First-principles data

| crystal | system | method | remark | result |
|---|---|---|---|---|
| amorphous TiO2 with 4.1 OH per nm² | reaction O-H* + Mo(MeCp)(CO)2(NO) → O-Mo(CO)2(NO)* + MeCpH (Mo(MeCp)(CO)2(NO) = dicarbonyl(methylcyclopentadienyl)(nitrosyl)molybdenum), 1.46 nm² cell, gas at 10 Pa | transition-state theory on HSE06-D3(BJ)//r2SCAN+rVV10 | not checked against measurements; one patch of a glass that a learned potential made | −k$_{B}$ d ln k$_{des}$/d(1/T) of the gaseous product at 250 °C 1.02 eV; lg(k$_{des}$/s⁻¹) for gaseous product desorption, T = 250 °C 7.5 |
| amorphous SiO2 with 4.1 OH per nm² | reaction C4H11O3Si* + H* → Si(nBu)(OH)3 at a full inhibitor layer of butyltrihydroxysilane (bound by Si(nBu)(OH)3 + H* → SiC4H11O2* + H2O; 2.8 per nm²), 1.45 nm² cell | transition-state theory on optB88-vdW//r2SCAN+rVV10 | r2SCAN+rVV10 missed its lab check on layers' densities and losses; one patch of a glass that a learned potential made; the slab has a lower form | −k$_{B}$ d ln k$_{des}$/d(1/T) of the gaseous product at 250 °C 1.56 eV; lg(k$_{des}$/s⁻¹) for gaseous product desorption, T = 250 °C 4.3 |
| amorphous Al$_{2}$O$_{3}$ film surface with an areal OH density of 7.2/nm² | reaction O-H* + AlMe3 → O-AlMe2* + CH4 (AlMe3 = trimethylaluminium), A = 1.11 nm², P = 10 Pa | transition-state theory on HSE06-D3(BJ)//r2SCAN+rVV10 | not checked against measurements; one patch of a glass that a learned potential made; the slab has a lower form | −k$_{B}$ d ln k$_{des}$/d(1/T) of the gaseous product at 250 °C 0.12 eV; lg(k$_{des}$/s⁻¹) for gaseous product desorption, T = 250 °C 11.9 |
| β-Si$_{3}$N$_{4}$(0001) surface with OH and NH densities of 6.0 and 6.0 nm⁻², respectively | reaction Ru(dmbd)(CO)3 → Ru(dmbd)(CO)2* + CO (Ru(dmbd)(CO)3 = tricarbonyl(2,3-dimethylbutadiene)ruthenium), A = 1.50 nm², P = 10 Pa | transition-state theory on HSE06-D3(BJ)//r2SCAN+rVV10 | not checked against measurements; the slab has a lower form; with estimated vibrations | −k$_{B}$ d ln k$_{des}$/d(1/T) of the gaseous product at 250 °C 0.14 eV; lg(k$_{des}$/s⁻¹) for gaseous product desorption, T = 250 °C 11.9 |
| amorphous Ta2O5 with 4.7 OH per nm² | reaction Ru(dmbd)(CO)3 → Ru(dmbd)(CO)2* + CO (Ru(dmbd)(CO)3 = tricarbonyl(2,3-dimethylbutadiene)ruthenium), 1.27 nm² cell, gas at 10 Pa | transition-state theory on ωB97M-V//r2SCAN+rVV10 | not checked against measurements; one patch of a glass that a learned potential made; other bonds change too; the slab has a lower form | −k$_{B}$ d ln k$_{des}$/d(1/T) of the gaseous product at 250 °C 0.19 eV; lg(k$_{des}$/s⁻¹) for gaseous product desorption, T = 250 °C 12.3 |
| amorphous HfO$_{2}$ film surface with an areal OH density of 6.7/nm² | reaction OH* + BuNH2 → C4H10N* + H2O (BuNH2 = butylamine), A = 1.19 nm², P = 10 Pa | transition-state theory on HSE06-D3(BJ)//r2SCAN+rVV10 | not checked against measurements; one patch of a glass that a learned potential made | −k$_{B}$ d ln k$_{des}$/d(1/T) of the gaseous product at 250 °C 0.79 eV; lg(k$_{des}$/s⁻¹) for gaseous product desorption, T = 250 °C 9.1 |
| hydroxylated monoclinic ZrO2(-111), with 4.5 bridging OH per nm², carrying the product of MoCl5 → MoCl4* + Cl* | reaction MoCl4* + H2 → MoHCl3* + HCl, A = 1.33 nm², P = 10 Pa | transition-state theory on r2SCAN+rVV10 | not checked against measurements; the precursor's own reaction is doubtful; the reference surface relaxed to a lower form; with estimated vibrations | −k$_{B}$ d ln k$_{des}$/d(1/T) of the gaseous product at 250 °C 0.32 eV; log10 A (s⁻¹) for desorption of the gaseous product at 250 °C 15.8; lg(k$_{des}$/s⁻¹) for gaseous product desorption, T = 250 °C 12.8 |